- the Σ9 (221)[1-10] symmetric tilt grain boundary in fcc Cu, pulled along its normal at 0 K with the lateral lattice held, 40-site bicrystal 2.5 Å across at its narrowest with boundaries 12 Å apart: GGA-PBEsol (remark: not checked against measurements) σ_ideal/σ_ideal,bulk − 1, bulk pulled the same way in its primitive cell -32.2 %